First-principles data

monoclinic NbMoPt4Si6 (Pm, no. 6), uniaxial [010] strain of -1% by PBE => volume 15.2 Å³/atom
delafossite CuYO2 (R-3m, no. 166) by PBE => volume 15.7 Å³/atom
tetragonal Cs2SnGeI6 (P4/m, no. 83) by PBEsol => volume 42.9 Å³/atom
NaCl-type sodium hydride, under biaxial strain of +1% in the (001) plane by SCAN => computed smallest direct gap 5.203 eV